Computed values

an O dangling bond (backed by one Si) near the interface of SiO2 on the polar faces of 4H-SiC, 3.3 Å into the amorphous SiO2 from interface 1, the Si face, (0001), of 4H-SiC against SiO2 | HISS (remark: one site in one model; shallow levels aren't counted) | stable charge state at the VBM of 4H-SiC: 0.00 e | defect charge state with the Fermi level at the conduction band edge of 4H-SiC: -1 e